Computed values

With r2SCAN+rVV10, we obtain for F-43m GaP(110) on F-43m GaAs(100), fit 2 a minimum interfacial distance of 2.30 Å.

Calculations on Ti (10$\bar{1}$0) (P6$_{3}$/mmc) on top of HfSiO$_{4}$ (110) (I4$_{1}$/amd) with r2SCAN+rVV10 (remark: this method failed a lab check: work of separation) yield a work per unit area to separate the interface into two free surfaces of 2.49 J/m^2.

With r2SCAN+rVV10, we obtain for IrO$_{2}$ (110) (P4$_{2}$/mnm) on top of ZnSb$_{2}$O$_{6}$ (100) (P4$_{2}$/mnm), coincidence cell 3 a minimum interfacial distance of 1.93 Å and an interfacial dipole shift of -0.707 eV.

Calculations on the Pt$_{2}$Si (112) (I4/mmm)/BaSnO$_{3}$ (110) (Pm$\bar{3}$m) interface, coincidence cell 3 with r2SCAN+rVV10 with HSE06 band edges (remark: this method failed a lab check: a barrier's change between two metals on one substrate) yield an electron Schottky barrier of -0.0512 eV and a hole Schottky barrier of 2.64 eV.

Calculations on the CdSe/Zn$_{0.25}$Mg$_{0.75}$Se$_{0.0625}$Te$_{0.9375}$ interface (substrate: ZnTe(001)) with HSE06+SOC yield a ΔE$_{c}$ (Zn$_{0.25}$Mg$_{0.75}$Se$_{0.0625}$Te$_{0.9375}$ relative to CdSe) of 1.55 eV, a ΔE$_{v}$ (CdSe relative to Zn$_{0.25}$Mg$_{0.75}$Se$_{0.0625}$Te$_{0.9375}$) of -0.336 eV, a theoretical band gap E$_{g}$ of CdSe of 1.38 eV and a theoretical band gap E$_{g}$ of Zn$_{0.25}$Mg$_{0.75}$Se$_{0.0625}$Te$_{0.9375}$ of 2.60 eV.

Calculations on Cu (111) (Fm$\bar{3}$m) on top of Co (0001) (P6$_{3}$/mmc) with r2SCAN+rVV10 yield a work per unit area to separate the interface into two free surfaces of 4.10 J/m^2, a minimum interfacial distance of 2.53 Å and a contact potential difference Φ(Cu) − Φ(Co) of -0.0524 eV.

Calculations on Cd$_{2}$GeAs$_{4}$ (100) (Pnma) on top of SrMg$_{2}$As$_{2}$ (0001) (P$\bar{3}$m1) with r2SCAN+rVV10 yield a work per unit area to separate the interface into two free surfaces of 0.711 J/m^2, a minimum interfacial distance of 2.61 Å and an interfacial dipole shift of 1.47 eV.

Calculations on monolayer phosphorene on NbS2 with r2SCAN+rVV10 yield a work of separation without relaxation of 0.348 J/m^2, an interfacial separation d$_{int}$ of 3.28 Å, a work function Φ of the contact of 6.26 eV and a vacuum level shift on adding the 2D layer of -0.952 eV.

Calculations on NaMgF$_{3}$ (010) (Pnma) on top of HfO$_{2}$ (100) (P4$_{2}$/nmc) with r2SCAN+rVV10 yield a work per unit area to separate the interface into two free surfaces of 1.29 J/m^2, a minimum interfacial distance of 2.06 Å and an interfacial dipole shift of 0.00538 eV.

With r2SCAN meta-GGA, we obtain for orthorhombic Ta$_{2}$Ni$_{2}$RuSi (tantalum nickel ruthenium silicide) (Cmcm) (remark: the crystal is unstable) an energy liberated by reaction with solid Al of 2.60 eV per Al atom.

With r2SCAN+rVV10, we obtain for ZrN (100) (Fm$\bar{3}$m) on top of TiO (20$\bar{1}$) (C2/m) a work per unit area to separate the interface into two free surfaces of 1.63 J/m^2, a minimum interfacial distance of 2.22 Å and a contact potential difference Φ(ZrN) − Φ(TiO) of -0.409 eV.

With r2SCAN+rVV10 with HSE06 band edges, we obtain for a BaS (100) (Fm$\bar{3}$m)/YPtSb (110) (F$\bar{4}$3m) junction a ΔE$_{v}$ (BaS relative to YPtSb) of -2.36 eV and a ΔE$_{c}$ (BaS relative to YPtSb) of 0.0634 eV.